DFT results

Al2SbAs (P-4m2), Ni on Al's site, an ordered alloy / r²SCAN+rVV10 (remark: this charge state isn't settled) / nearest-neighbor Ni-As distance (charge state +1): 2.35 Å / Ni displacement from the ideal lattice site, charge state +1: 0.16 Å